crystal & symmetry & case & functional & remark & calculated E$_g$ [eV] \\
\hline
Sr$_2$TeBr$_2$ & R-3m & - & DD-RSH-CAM & - & 4.8 \\
Mg$_4$ZnSe$_5$ & R3m & +3% strain applied along the [1-100] axis & DFT-LDA & - & 1.6 \\
V-phase Sc$_2$AlSi$_2$ & - & - & DFT (PBEsol) & - & 0.0 \\
LiLu2NbO6 & R3 & on the lattice of LiLa2NbO6 & hybrid DFT (HSE06) & - & 4.8 \\
BeCuF$_4$ & P2$_1$/c & - & DFT (PBEsol) & doubtful: two programs disagree under PBEsol & 0.4 \\
Zn$_2$Ga$_2$O$_5$ & R3m & (10-10) biaxial strain, ε = -1.5% & DD-r²SCANH+SOC & - & 4.1 \\
SiCN$_2$ & Pmn2$_1$ & (001) biaxial strain, ε = +1% & DD-r²SCANH & - & 3.4 \\
Y$_2$TiIn$_2$ & Immm & - & DFT (PBEsol) & - & 0.0 \\